{"compound": "Si(100)-(2×1):H surface (one H per dimer atom) after substitution of Cl for H at 0.8 sites/nm²", "system": "recoil ejection of SiCl from the surface, one run with SiCl recoiling as a unit at an initial 9.692 eV along the outward normal, bound to the surface by 3 Si–Si bonds, its Si starting 1.94 Å below the uppermost atom, 1.18 nm² supercell at 0 K", "method": "r²SCAN molecular dynamics", "backward pull on the SiCl unit 9.64 fs into the trajectory [eV/Å]": 3.42, "backward pull on the SiCl unit 20.01 fs into the trajectory [eV/Å]": 4.57, "backward pull on the SiCl unit 33.35 fs into the trajectory [eV/Å]": 3.73, "backward pull on the SiCl unit 48.57 fs into the trajectory [eV/Å]": 2.20, "backward pull on the SiCl unit 66.17 fs into the trajectory [eV/Å]": 1.55, "backward pull on the SiCl unit 88.17 fs into the trajectory [eV/Å]": 1.29}